Simulation summary

Task: estimate the r2SCAN+rVV10 result for tetragonal HfO2.
Answer: max. AOFM for longitudinal acoustic waves 1.20 10⁻¹⁵ s³/kg, maximum n⁷p²/(ρv) for Brillouin scattering 69.0 10⁻⁹ m² s/kg, orientation-averaged dn/dp 1.14 10⁻³ per GPa and maximum stress-optic coefficient 3.89 per TPa

Q: What does r2SCAN+rVV10 give for InGeSe3 (P-31m)?
A: The max. AOFM for longitudinal acoustic waves is 1277.4 10⁻¹⁵ s³/kg, the maximum n⁷p²/(ρv) for Brillouin scattering is 3734 10⁻⁹ m² s/kg, the orientation-averaged dn/dp is 74.56 10⁻³ per GPa and the maximum stress-optic coefficient is 107.52 per TPa.